Calculations on the post-reactive complex for RuCl2(CO)3 + AlH3 → RuHCl(CO)3 + AlH2Cl (ligand exchange, gas phase) (2S+1 = 1) with ωB97X-D3(BJ) yield a MBO(Cl–Al) for the additional bond between reactants 1 and 2 of 0.74 and a Σq_Hirshfeld (atoms of reactant 1) of -0.02 e.